Computed values

The reaction Mo(CO)6 → Mo(CO)5* + CO at a full inhibitor layer of pivalic acid (bound by tBuCOOH + OH* → C5H9O2* + H2O; 2.8 per nm²), less one molecule per cell, on a-SiO₂ with a surface OH coverage of 4.1 per nm² (1.45 nm² periodic slab, gas held at 10 Pa) was studied in transition-state theory on r2SCAN+rVV10 (remark: not checked against measurements; one patch of a glass that a learned potential made; the slab has a lower form; with estimated vibrations), where its log10 of the net rate per site in s⁻¹, ignoring competing reactions (150 °C) equals -9.0, its log10 of the net rate per site in s⁻¹, ignoring competing reactions (250 °C) equals -7.2 and its log10 of the net rate per site in s⁻¹, ignoring competing reactions (350 °C) equals -6.0.